Simulation summary

PBEsol on HSE06 geometries run on monoclinic HfO2 (P21/c), Ba on Hf's site next to interstitial Cu, charge 0, spin 1/2, about C1 symmetry finished: total spin population on the Ba atoms = 0.00 electrons, total spin population on the Cu atoms = 0.50 electrons, total spin population on the Hf atoms = 0.00 electrons, total spin population on the O atoms = 0.50 electrons